Calculated properties

Q: What does HSE06+D3(BJ) give for Zr4P2Se3S (Pm) (remark: doubtful)?
A: The density of states N(E) averaged over approximately E_F ± 0.2 eV is 0.266 states/eV per atom.

Task: estimate the HSE06 result for Y2MoO6 (I-42m) (lattice parameters set to Lu2MoO6 values).
Answer: calculated band gap 5.12 eV

Task: estimate the r²SCAN result for Hf3GeSn2 (P3m1) (lattice parameters set to Pb3GeSn2 values) (remark: doubtful: a control may not isolate what it is meant to, or may not be quite as described).
Answer: density of states N(E) averaged over approximately E_F ± 0.2 eV 0.831 states/eV per atom

Task: estimate the PET-OMat-S (machine-learned potential) result for Hg6S3Se2Te (R3m).
Answer: cell volume per atom 29.8 Å³ per atom